Sr2FeNbO6 in P21/c, (010) surface, 5.6 Å film by r2SCAN+rVV10 (remark: not the ground state) => surface energy γ 1.25 J/m²
rhombohedral Tl2MnGeCl6 in R-3, (10-10) surface, 8.3 Å film by DFT-LDA (remark: not the ground state; doubtful: it includes the strain energy of another functional's geometry) => surface energy γ 0.26 J/m²
monoclinic NiPS in P2_1/c, (0 1 0) surface, 10.9 Å film by GGA-PBEsol => surface energy γ 0.61 J/m²
tetragonal Rh2Pt3 in I4/mmm, (0 0 1) surface, 9.7 Å film by AM05 (remark: doubtful: it includes the strain energy of another functional's geometry) => surface energy γ 2.28 J/m²
rhombohedral silver aluminium selenide in R-3m, (10-10) surface, 4.3 Å film by PET-MAD-S 1.6 (machine-learned potential) => surface energy γ 0.79 J/m²
hexagonal Mg2Co3Ga in P6_3/mmc, (10-10) surface, 12.6 Å film by PET-OMat-S (machine-learned potential) => surface energy γ 1.51 J/m²
MgSc3Zn in Cmcm, (001) surface, 9.4 Å film by GGA-PBEsol => surface energy γ 1.17 J/m²
orthorhombic Bi2Se2Te in Immm, (1 0 0) surface, 10.6 Å film by optB88-vdW (remark: doubtful: it includes the strain energy of another functional's geometry) => surface energy γ 0.48 J/m²
orthorhombic Ti2Cu3Al in Cmmm, (0 1 0) surface, 6.3 Å film by AM05 (remark: doubtful: it includes the strain energy of another functional's geometry) => surface energy γ 2.29 J/m²
BeZnGe2As4 in I-42m, (100) surface, 5.5 Å film by HISS (remark: doubtful: it includes the strain energy of another functional's geometry) => surface energy γ 1.07 J/m²
trigonal MgY2Rh3 in P-3m1, (10-10) surface, 8.1 Å film by HISS (remark: doubtful: it includes the strain energy of another functional's geometry) => surface energy γ 1.62 J/m²
tetragonal Hf4NbC5 in I4/m, (1 0 0) surface, 3.6 Å film by PET-OMat-S (machine-learned potential) => surface energy γ 2.47 J/m²
trigonal SrMg2F6 in P-31m, (10-11) surface, 13.6 Å film by GAM (remark: doubtful: it includes the strain energy of another functional's geometry) => surface energy γ 0.52 J/m²
Hg2Zn2SeTe3 in P3m1, (11-20) surface, 8.7 Å film by PET-OMAD-S (machine-learned potential) => surface energy γ 0.18 J/m²
Mg3VRh4 in R-3m, (10-10) surface, 6.2 Å film by rev-vdW-DF2 (remark: doubtful: it includes the strain energy of another functional's geometry) => surface energy γ 1.98 J/m²
orthorhombic Mg5TiIr6 in Immm, (0 0 1) surface, 13.0 Å film by r²SCAN => surface energy γ 1.83 J/m²
tetragonal Pd5Ni in P4/mmm, (1 1 0) surface, 5.8 Å film by HISS (remark: doubtful: it includes the strain energy of another functional's geometry) => surface energy γ 1.35 J/m²
trigonal CoAl5 in P-3m1, (10-10) surface, 12.1 Å film by HISS (remark: doubtful: it includes the strain energy of another functional's geometry) => surface energy γ 1.04 J/m²
trigonal RbMnVBr6 in P312, (11-20) surface, 10.0 Å film by r²SCAN (remark: doubtful: the reference from which the result counts may be unsound) => surface energy γ 0.12 J/m²
tetragonal FrLiPo in P4/nmm, (1 0 0) surface, 12.9 Å film by HSE => surface energy γ 0.22 J/m²
Ca4RhAg3 in R-3m, (10-10) surface, 7.3 Å film by HSE (remark: doubtful: it includes the strain energy of another functional's geometry) => surface energy γ 0.70 J/m²
monoclinic CuAlSTe in Cc, (0 1 0) surface, 11.9 Å film by HSE => surface energy γ 0.38 J/m²
monoclinic Bi3PS3 in P2_1/m, (0 1 0) surface, 10.2 Å film by PBEsol+D3(BJ) (remark: doubtful: it includes the strain energy of another functional's geometry) => surface energy γ 0.85 J/m²
monoclinic potassium nitrite in P2_1/c, (0 0 1) surface, 16.8 Å film by GGA-PBEsol => surface energy γ 0.10 J/m²
tetragonal WMo2O6 in P4_2/mnm, (0 0 1) surface, 8.1 Å film by HSE (remark: doubtful: it includes the strain energy of another functional's geometry) => surface energy γ 1.20 J/m²
rhombohedral Mo2Ru5 in R-3m, (11-20) surface, 4.0 Å film by r²SCAN => surface energy γ 2.78 J/m²
CrCo3 in Pm-3m, (111) surface, 8.0 Å film by GGA-PBEsol (remark: doubtful) => surface energy γ 2.85 J/m²
SrAuSn2 in Cmcm, (001) surface, 9.3 Å film by BLYP (remark: doubtful: it includes the strain energy of another functional's geometry) => surface energy γ 0.19 J/m²
monoclinic Pt5In in C2/m, (1 0 0) surface, 9.2 Å film by r²SCAN => surface energy γ 1.44 J/m²
tetragonal CaFe2Si2 in I4/mmm, (1 0 1) surface, 7.2 Å film by DFT-LDA (remark: doubtful: it includes the strain energy of another functional's geometry) => surface energy γ 1.97 J/m²
Ga2BP3 in P3m1, (11-20) surface, 3.6 Å film by GGA-PBEsol => surface energy γ 0.57 J/m²
orthorhombic Cd3Hg2SeTe4 in Imm2, (1 0 0) surface, 9.1 Å film by GGA-PBEsol => surface energy γ 0.23 J/m²